{"formula": "CrTiSe4", "sg": "P2/m, monoclinic", "xc": "r2SCAN+rVV10", "magnetic moment [μB per atom]": 0.40}
{"formula": "CuInSeS", "sg": "I212121, orthorhombic", "xc": "DFT (r2SCAN)", "elastic constant (C44) [GPa]": 34.9, "elastic constant (C55) [GPa]": 36.3, "elastic constant (C66) [GPa]": 36.2}
{"formula": "Pt9Ga3B4", "sg": "P-62c, hexagonal", "xc": "DFT (r2SCAN)", "states at the Fermi level per eV per atom of its element (Pt 5d)": 0.24, "states at the Fermi level per eV per atom of its element (Ga 4s)": 0.090, "states at the Fermi level per eV per atom of its element (Ga 4p)": 0.22, "states at the Fermi level per eV per atom of its element (B 2p)": 0.16}
{"formula": "La3Pt8Ge", "sg": "R3m, rhombohedral", "xc": "DFT (r2SCAN)", "permittivity at 633 nm (ε1)": 7.6, "permittivity at 633 nm (ε2)": 23}
{"formula": "C22H18N4O4", "sg": "P-1, triclinic", "xc": "r2SCAN+rVV10", "mean Bader basin volume (C) [Å³]": 9.5, "mean Bader basin volume (H) [Å³]": 4.9, "mean Bader basin volume (O) [Å³]": 17.5, "mean Bader basin volume (N) [Å³]": 14.1}
{"formula": "CaHfO3", "sg": "I4/mcm, tetragonal", "xc": "DFT (r2SCAN)", "density [g/cm³]": 6.84}
{"formula": "C3H3Br2Cu2N3", "sg": "P63mc, hexagonal", "xc": "r2SCAN+rVV10 shifted to the HSE06 gap", "computed onset above band gap [eV]": 0.04, "onset of direct absorption at 10 per μm [eV]": 2.41, "direct absorption at 589 nm [per μm]": 4.3, "efficiency of an ideal solar cell 0.5 μm thick by direct absorption [%]": 21.5}
{"formula": "La3Pd2Sb4", "sg": "C2/m, monoclinic", "xc": "r2SCAN+rVV10", "unscreened plasma energy of free electrons [eV]": 2.57, "least unscreened plasma energy over polarisations [eV]": 2.21, "lowest plasmon [eV]": 13.64, "sunlight absorbed by an opaque piece [%]": 51, "daylight through a 10 nm film [%]": 30, "width of hyperbolic range [eV]": 0.00}
{"formula": "FeCoPt2", "sg": "P4/mmm", "xc": "DFT (r2SCAN)", "computed band gap with spin-orbit coupling [eV]": 0.00}
{"formula": "Zr2TaRu5B2", "sg": "P4/mbm, tetragonal", "xc": "DFT (r2SCAN)", "interband ε2 (0.5 eV)": 15, "interband ε2 (0.75 eV)": 11, "interband ε2 (1 eV)": 11, "interband ε2 (1.25 eV)": 14, "interband ε2 (1.5 eV)": 18, "interband ε2 (2 eV)": 25}
{"formula": "AgAu2PS4", "sg": "I222", "xc": "r2SCAN+rVV10 shifted to the HSE06 gap", "refractive index at long wavelengths": 2.63, "electronic permittivity": 6.91, "refractive index at 589 nm": 2.84, "birefringence at long wavelengths": 0.192, "birefringence at 589 nm": 0.301, "onset of direct absorption at 1 per μm [eV]": 2.66}
{"formula": "LaHfSbO6", "sg": "P312, trigonal", "xc": "hybrid DFT (HSE06)", "computed band gap [eV]": 5.20}
{"formula": "CeIrIn5", "sg": "P4/mmm, tetragonal", "xc": "DFT (r2SCAN)", "resistivity times mean free path along worst axis [×10⁻¹⁶ Ω m²]": 39.6}
{"formula": "Cs2YPuO6", "sg": "Fm-3m, cubic", "xc": "DFT (r2SCAN)", "electron density of states mass [m_e]": 21, "effective density of conduction states at 300 K [per cm³]": 2.4e+21, "distance to the next conduction band of its spin [eV]": 0.00, "hole mass [m_e]": 6.7, "hole density of states mass [m_e]": 20, "effective density of valence states at 300 K [per cm³]": 2.2e+21}
{"formula": "KNiRhBr6", "sg": "P312, trigonal", "xc": "r2SCAN+U+rVV10 shifted to the HSE06 gap", "refractive index at 589 nm (across c)": 2.21, "refractive index at 589 nm (along c)": 2.06}
{"formula": "Ba4Ti11O26", "sg": "P1, triclinic", "xc": "DFT (r2SCAN)", "hole mass (at 3° from a) [m_e]": 3.9, "hole mass (at 3° from the normal to the ac plane) [m_e]": 25}
{"formula": "Pt4Ag7", "sg": "Cm, monoclinic", "xc": "DFT (r2SCAN)", "mean Bader basin volume (Pt) [Å³]": 17.9, "mean Bader basin volume (Ag) [Å³]": 15.5}
{"formula": "Mg2CoNpO6", "sg": "R3", "xc": "r2SCAN+U", "magnetisation [T]": 0.41}
{"formula": "TlTa(PO4)2", "sg": "C2/m, monoclinic", "xc": "DFT (r2SCAN)", "mean Bader basin volume (Tl) [Å³]": 31.8, "mean Bader basin volume (Ta) [Å³]": 8.8, "mean Bader basin volume (P) [Å³]": 2.9, "mean Bader basin volume (O) [Å³]": 16.6}
{"formula": "LaIr4In2Ge4", "sg": "I-42m", "xc": "DFT (r2SCAN)", "colour CIELAB (L*)": 75, "colour CIELAB (a*)": -6, "colour CIELAB (b*)": 0.00, "colour CIELAB (C*)": 6}
{"formula": "CuNiCrO4", "sg": "Imma, orthorhombic", "xc": "r2SCAN+U", "electrons per atom (filled shells, O 2p)": 5.0, "band centre from the Fermi level (filled shells, O 2p) [eV]": -3.86}
{"formula": "Y2AsTe", "sg": "P63/mmc", "xc": "r2SCAN+rVV10", "absorption of a small sphere in water (400 to 700 nm) [μm²/μm³]": 13, "absorption of a small sphere in water (700 to 1350 nm) [μm²/μm³]": 11}
{"formula": "AuSb2O6", "sg": "P21/c", "xc": "DFT (r2SCAN)", "magnetic moment [μB per atom]": 0.00}
{"formula": "Y4Se3", "sg": "R-3m, rhombohedral", "xc": "r2SCAN+rVV10", "width of hyperbolic range [eV]": 0.00, "mean interband ε2 from 800 to 2500 nm": 42}